{"compound": "K2Pb2O3", "space_group": "R32", "method": "DFT (r2SCAN)", "high-frequency relative permittivity": 4.39, "wavenumber of the softest optical phonon [1/cm]": -44, "highest zone-centre vibrational frequency including the LO shift [1/cm]": 653}
{"compound": "BaMgSi", "space_group": "Pnma", "method": "r2SCAN+rVV10", "formation enthalpy [eV atom⁻¹]": -0.44}
{"compound": "Pb3CO5", "space_group": "Pnma, #62", "method": "a learned potential, on a structure that the potential relaxed and DFT didn't", "volume after relaxation with a machine-learning interatomic potential instead of DFT [Å3/atom]": 15.90, "MLIP formation energy (MLIP-relaxed structure, no DFT relaxation) [eV atom⁻¹]": -1.315, "MLP-predicted formation energy with respect to competing phases for a structure relaxed by the MLP only, without DFT [meV per atom]": 21}
{"compound": "ZrGeTe3Se", "space_group": "P2_1/m, #11", "system": "temperature: 300, carriers: holes, doping: 18", "method": "strained cells' stresses (r2SCAN+rVV10)", "longitudinal elastic constant supplied to AMSET [GPa]": 47}
{"compound": "LiCaBO3", "space_group": "P6_3/m, #176", "method": "r2SCAN, of the electrons alone, at long wavelengths", "refractive index n": 1.649, "linear birefringence": 0.018}
{"compound": "Th2CH3", "space_group": "P-3m1, #164", "method": "DFT (r2SCAN)", "formation enthalpy [eV atom⁻¹]": -0.60}
{"compound": "RhCuBe2", "space_group": "Fm-3m, #225", "method": "DFT (r2SCAN)", "mean atomic volume [Å3/atom]": 10.0}
{"compound": "Li2BaSi", "space_group": "Pmmn, #59", "method": "hybrid DFT (HSE06)", "calculated band-gap energy [eV]": 0.00}
{"compound": "SrCeV2O8", "space_group": "I-4m2, #119", "method": "DFT (r2SCAN)", "formation enthalpy [eV atom⁻¹]": -3.07}
{"compound": "BiF4", "space_group": "P4/nbm", "method": "r2SCAN+rVV10", "mean atomic volume [Å3/atom]": 13.8}
{"compound": "Sn2TaMoS4", "space_group": "P-6m2, #187", "method": "DFT (r2SCAN)", "width of the photon-energy interval showing hyperbolic behaviour [eV]": 0.42, "C* value in CIELAB colour space": 8, "color coordinate L*": 70, "colour coordinate a*": -7, "b* color value (+ yellow, − blue)": -4, "total solar absorptance of a smooth, flat surface [%]": 47}
{"compound": "SrIn4", "space_group": "I4/mmm", "method": "DFT (r2SCAN)", "formation enthalpy [eV atom⁻¹]": -0.41}
{"compound": "Ce6LuGa", "space_group": "Fm-3m, #225", "method": "DFT-PBEsol", "theoretical density [g/cm³]": 9.27, "density of states at the Fermi level [per eV per atom]": 2.85}
{"compound": "CaRh2P2", "space_group": "I4/mmm, #139", "method": "DFT (r2SCAN)", "theoretical density [g/cm³]": 6.57, "E_hull (compound itself excluded from the hull) [meV per atom]": 33, "density of states at the Fermi level [per eV per atom]": 0.62}
{"compound": "BaSn2As2", "space_group": "R-3m, #166", "method": "rev-vdW-DF2", "formation enthalpy [eV atom⁻¹]": -0.61}
{"compound": "CaF2-type PtGa2", "system": "compare: mixture", "method": "LDA against the same mixture", "energy above the competing phase assemblage in the local-density approximation [meV per atom]": -17}